r2SCAN+rVV10 predicts that Pr6CoBr10 (space group P-1) has a me* of 30.00 m₀.